Compound & Space group & Method & Remark & Elastic modulus C$_{33}$ [GPa] & Elastic modulus C$_{44}$ [GPa] & Elastic modulus C$_{66}$ [GPa] & expt. \\
\hline
chalcopyrite SnCdAs$_{2}$ & - & r2SCANh & - & 78.4 & 37.0 & 35.5 & - \\
rock-salt RbI & Fm-3m & PBE0 & - & 23.2 & 3.1 & 3.1 & C44 2.79 GPa (300 K) \\
monoclinic CaB$_{3}$O$_{3}$(OH)$_{5}$·4H$_{2}$O & P2$_{1}$/c & revPBE+D3 & - & 54.4 & 20.8 & 16.7 & - \\
spinel CdCr2Se4 & Fd-3m & PBE+D3 & D3 may have made this false & 94.8 & 33.1 & 33.1 & - \\
monoclinic Cu$_{2}$GeS$_{3}$ & - & HSEsol & - & 151 & 32.5 & 42.1 & - \\
tetragonal zircon BiVO4 & I41/amd & PBE0 & - & 298 & 39.4 & 11.3 & - \\
monoclinic BeAlSiO$_{5}$H & P2$_{1}$/c & SCAN & - & 329 & 110 & 82.6 & - \\
cubic IrAs$_{3}$ & Im$\bar{3}$ & revPBE+D3 & - & 281 & 85.1 & 85.1 & - \\